ordered Sn0.25Si0.25Ge0.5 (P3m1)
functional: r2SCAN+rVV10
DOS within ~0.4 eV of EF: 0.080 states/eV per atom

Hf3Te2 (I4/mmm)
functional: MS0
DOS within ~0.4 eV of EF: 0.591 states/eV per atom

Ti7Al (Fm-3m), Si replacing Al (Si(Al)), 1 of 4 replaced
functional: PBEsol
DOS within ~0.4 eV of EF: 1.434 states/eV per atom

La7Ir3 (P63mc)
functional: PBEsol
DOS within ~0.4 eV of EF: 1.046 states/eV per atom

L12 TaCo3 (Pm-3m), Cr substituting for Ta, 1 in 8
functional: PBEsol
DOS within ~0.4 eV of EF: 1.048 states/eV per atom

AuAl (Pnma), Ag replacing Au (Ag(Au)), x_Ag = 12.5%
functional: PBEsol
remark: doubtful: the cells may differ in a second way, such as a distortion that only some of them made, so their differences needn't come from the stated change
DOS within ~0.4 eV of EF: 0.226 states/eV per atom

Ti5TaAl6 (Cmmm), neutral Ti vacancy (V(Ti)) (next to 8 Al and 4 Ti), 36 atoms/cell
functional: HSE06
DOS within ~0.4 eV of EF: 0.529 states/eV per atom

Ti4V9 (R-3m), neutral Ti vacancy (Vac(Ti)) (16-fold site), 52 atoms/cell
functional: GAM
DOS within ~0.4 eV of EF: 1.607 states/eV per atom